First-principles data

low-density a-InGaZnO4 model with ρ = 5.53 g·cm⁻³, In atom (bonded to 6 O at 2.04 to 2.48 Å), defect-free, quenched sample 5 / HSE06 on r2SCAN geometries (remark: such values missed their lab check, which had only other elements; a learned potential made the glass) / quadrupole coupling C_Q of ¹¹⁵In: 209 MHz
non-crystalline In–Ga–Zn oxide with [In]:[Ga]:[Zn] = 2:1:1, In atom (bonded to 5 O; 3.81 Å from the defect) at an O vacancy holding one H (charge +1; as H on metal; the missing O was bonded to 1 Ga and 2 Zn; nearest metals Ga at 1.9 Å, Zn at 2.0 Å, Zn at 2.8 Å, Zn at 3.0 Å and Zn at 3.3 Å) / HSE06 on r2SCAN geometries (remark: such values missed their lab check, which had only other elements; a learned potential made the glass) / quadrupole coupling C_Q of ¹¹⁵In: 304 MHz